{"formula": "monoclinic CsI3Pd", "sg": "C2/m, no. 12", "xc": "SevenNet-0 (machine-learned potential)", "remark": "doubtful: it relaxed to a cell whose proportions differ from the given one's by over 8%", "average volume per atom [Å3/atom]": 49.2}
{"formula": "tetragonal Ga6LaZn", "sg": "P4/mmm, no. 123", "xc": "WC", "average volume per atom [Å3/atom]": 19.3}
{"formula": "cubic ordered ZnS0.25Se0.75", "sg": "P-43m, no. 215", "xc": "DFT-PBEsol", "average volume per atom [Å3/atom]": 21.6}
{"formula": "Mg4STeSe2", "sg": "Amm2", "xc": "SevenNet-l3i5 (machine-learned potential)", "average volume per atom [Å3/atom]": 27.7}
{"formula": "monoclinic Cd2MgTe6Zn3", "sg": "Cm, no. 8", "xc": "r²SCAN+D3(BJ)-ATM", "average volume per atom [Å3/atom]": 31.1}
{"formula": "rhombohedral Na4Sb2Zn", "sg": "R-3m, no. 166", "xc": "PET-OMAD-S (machine-learned potential)", "average volume per atom [Å3/atom]": 31.5}
{"formula": "In3Al3P5Sb", "sg": "Cm", "xc": "DFT-r2SCAN", "average volume per atom [Å3/atom]": 24.4}
{"formula": "orthorhombic ordered GaP0.75As0.25", "sg": "Amm2, no. 38", "xc": "GFN1-xTB (tight binding)", "average volume per atom [Å3/atom]": 22.8}
{"formula": "rhombohedral BGaP2", "sg": "R3m, no. 160", "case": "(0001) plane strained biaxially by +2%", "xc": "DFT-PBEsol", "average volume per atom [Å3/atom]": 16.1}
{"formula": "MoIr5", "sg": "Cmmm", "case": "at 4 GPa", "xc": "DFT-HSE06", "average volume per atom [Å3/atom]": 14.0}
{"formula": "tetragonal ordered KMg0.5Cd0.5As", "sg": "P-4m2, no. 115", "xc": "WC", "average volume per atom [Å3/atom]": 26.5}
{"formula": "tetragonal Al4CuPd2", "sg": "P4/mmm, no. 123", "xc": "DFT-r2SCAN", "average volume per atom [Å3/atom]": 15.1}
{"formula": "trigonal Pb5S4Se2Sn", "sg": "P-3m1, no. 164", "case": "(11-20) plane strained biaxially by +1.2%", "xc": "DFT-r2SCAN", "average volume per atom [Å3/atom]": 27.6}
{"formula": "monoclinic Hf3S4Se2", "sg": "Cm, no. 8", "xc": "r²SCAN+rVV10", "average volume per atom [Å3/atom]": 23.4}
{"formula": "orthorhombic ordered LaTa0.5Nb1.5Ir2", "sg": "C222, no. 21", "xc": "MACE-MPA-0 (machine-learned potential)", "average volume per atom [Å3/atom]": 21.4}
{"formula": "La2Al2S", "sg": "R-3m", "xc": "PET-MAD-S 1.6 (machine-learned potential)", "average volume per atom [Å3/atom]": 25.9}
{"formula": "tetragonal Au2CaHf", "sg": "P4/mmm, no. 123", "xc": "WC", "average volume per atom [Å3/atom]": 21.2}
{"formula": "hexagonal CaOTeZn", "sg": "P63mc, no. 186", "xc": "DFT-HSE06", "average volume per atom [Å3/atom]": 21.6}
{"formula": "hexagonal CN2Ta3", "sg": "P-62m, no. 189", "xc": "DFT-r2SCAN", "average volume per atom [Å3/atom]": 11.0}
{"formula": "monoclinic Bi2S2Te", "sg": "C2/m, no. 12", "xc": "rev-vdW-DF2", "average volume per atom [Å3/atom]": 29.3}
{"formula": "Zn2SnTe4", "sg": "P-42m", "xc": "HISS+SOC", "average volume per atom [Å3/atom]": 31.9}
{"formula": "monoclinic Cu2SSiTe2", "sg": "Cm, no. 8", "xc": "HISS+SOC", "average volume per atom [Å3/atom]": 22.9}
{"formula": "tetragonal Br4Cl2Na2Te", "sg": "I4/m, no. 87", "xc": "DFT-PBEsol", "average volume per atom [Å3/atom]": 30.0}
{"formula": "rhombohedral Mg2Pb3", "sg": "R-3m, no. 166", "xc": "PET-OMAD-S (machine-learned potential)", "average volume per atom [Å3/atom]": 26.7}